{"formula": "Cs2UO4 (cesium uranium oxide)", "sg": "No. 139", "xc": "DFT-PBEsol", "enthalpy of formation [eV/atom]": -2.66, "observed": "formation enthalpy = -2.8546 eV/atom (single crystal, 298.15 K, weighted average of three determinations, solution calorimetry)"}
{"formula": "Zr2Ru3NiSiGe2", "sg": "No. 6", "xc": "LAK", "remark": "doubtful: it includes the strain energy of another functional's geometry", "enthalpy of formation [eV/atom]": -0.57}
{"formula": "CdAs2 (cadmium arsenide)", "sg": "No. 33", "xc": "AM05", "remark": "doubtful: it includes the strain energy of another functional's geometry", "enthalpy of formation [eV/atom]": -0.02, "observed": "CdAs2 (tetragonal, I4122): formation enthalpy = -17.5 kJ/mol (298 K)"}
{"formula": "intermetallic TiTa4Mo5", "sg": "No. 123", "xc": "PET-OMat-S (machine-learned potential)", "enthalpy of formation [eV/atom]": -0.15}
{"formula": "BaAg2Al2", "sg": "I4/mmm", "xc": "DFT-PBEsol", "enthalpy of formation [eV/atom]": -0.22}
{"formula": "Ba3Zr2PbO9 (barium zirconium lead oxide)", "sg": "No. 164", "xc": "SCAN", "enthalpy of formation [eV/atom]": -3.12}
{"formula": "Mg2BN2Br", "sg": "No. 15", "xc": "DFT (LDA)", "enthalpy of formation [eV/atom]": -1.31}
{"formula": "Cs2CeI6 (cesium cerium iodide)", "sg": "No. 225", "xc": "DFT-HSE06", "remark": "doubtful: it includes the strain energy of another functional's geometry", "enthalpy of formation [eV/atom]": -1.62}